First-principles data

Compound  Space group  Case  Theory  Remark  DOS near E$_{F}$ (about ±0.2 eV) [states/eV per atom]
Al2PSb  R3m  on the lattice of Al2PAs  LDA  -  0.040
cubic cadmium monoxide (CdO)  Fm$\bar{3}$m, no. 225  +1.5% biaxial strain in (111), no Poisson relaxation  PBE+D3(BJ)  doubtful  0.048